Task: estimate the DD-RSH-CAM result for an Er-for-Ti substitution in anatase titanium dioxide (remark: this method missed its lab check; 4f levels left out).
Answer: (0/-) charge transition level above the VBM 1.75 eV and (0/-) charge transition level below the CBM 2.91 eV